First-principles data

Within r2SCAN, interstitial H paired with Cl sitting off-centre in the Ru vacancy in Ru in #194 (supercell: 96 sites, separation: 3.47 Å, shared host neighbors: none, Ru neighbors: 3 for Cl, 6 for H) is found to have a shortest H-Ru distance of 1.91 Å.